Simulation summary

zinc zirconate (ZnZrO₃) [#7] by r2SCAN meta-GGA → ΔH_f -2.88 eV/atom
Ba2MoN2 [R-3] by r2SCAN+rVV10 → maximum local magnetic moment 0.02 μ_B, volume magnetization μ_0M 0.00 T, abs(P(E_F)) 0.00 %